DFT results

Zn$_{3}$(AsO$_{4}$)$_{2}$·8H$_{2}$O (space group No. 12)
functional: r²SCAN+rVV10
electrons per atom (filled shells, Zn 3d): 10
band centre from the valence band top (filled shells, Zn 3d): -3.71 eV
electrons per atom (filled shells, H 1s): 0.4
band centre from the valence band top (filled shells, H 1s): -7.15 eV
electrons per atom (filled shells, As 4s): 0.5
band centre from the valence band top (filled shells, As 4s): -8.52 eV

BaRhAgSb$_{2}$ (space group No. 129)
functional: r²SCAN+rVV10
electrons per atom (filled shells, Sb 5s): 1.7
band centre from the Fermi level (filled shells, Sb 5s): -9.54 eV
electrons per atom (filled shells, Sb 5p): 3.8
band centre from the Fermi level (filled shells, Sb 5p): -2.92 eV

SrAuScS$_{3}$ (space group No. 62)
functional: r2SCAN meta-GGA
electrons per atom (filled shells, Au 5d): 9.6
band centre from the valence band top (filled shells, Au 5d): -4.37 eV
electrons per atom (filled shells, Sc 3d): 1.6
electrons per atom (filled shells, S 3p): 5.0
band centre from the valence band top (filled shells, S 3p): -3.21 eV

La$_{2}$AuGa$_{3}$Al$_{4}$ (space group No. 115)
functional: r2SCAN meta-GGA
electrons per atom (filled shells, La 5d): 2.2
band centre from the Fermi level (filled shells, La 5d): -2.52 eV
electrons per atom (filled shells, La 4f): 0.2
band centre from the Fermi level (filled shells, La 4f): -1.67 eV
electrons per atom (filled shells, Au 5d): 9.5
band centre from the Fermi level (filled shells, Au 5d): -5.60 eV

LaBi$_{2}$TaO$_{7}$ (space group No. 74)
functional: r2SCAN meta-GGA
electrons per atom (filled shells, Bi 6p): 1.2
band centre from the valence band top (filled shells, Bi 6p): -4.27 eV
electrons per atom (filled shells, Ta 5d): 2.3
band centre from the valence band top (filled shells, Ta 5d): -4.61 eV
electrons per atom (filled shells, O 2p): 4.9
band centre from the valence band top (filled shells, O 2p): -3.08 eV

Ca$_{4}$CrCo$_{2}$C$_{5}$ (space group No. 12)
functional: r2SCAN meta-GGA
electrons per atom (filled shells, Cr 3d): 5.0
band centre from the Fermi level (filled shells, Cr 3d): -1.99 eV
electrons per atom (filled shells, Co 3d): 8.0
band centre from the Fermi level (filled shells, Co 3d): -1.39 eV
electrons per atom (filled shells, C 2p): 3.5
band centre from the Fermi level (filled shells, C 2p): -4.44 eV

Ba$_{6}$NiPd$_{2}$Au (space group No. 146)
functional: r2SCAN meta-GGA
electrons per atom (filled shells, Ba 5p): 6.0
band centre from the Fermi level (filled shells, Ba 5p): -14.12 eV
electrons per atom (filled shells, Ni 3d): 9.2
band centre from the Fermi level (filled shells, Ni 3d): -1.21 eV
electrons per atom (filled shells, Pd 4d): 9.7
band centre from the Fermi level (filled shells, Pd 4d): -2.71 eV

Ca$_{2}$Au$_{6}$GeSi (space group No. 59)
functional: r2SCAN meta-GGA
electrons per atom (filled shells, Si 3p): 3.3
band centre from the Fermi level (filled shells, Si 3p): -4.18 eV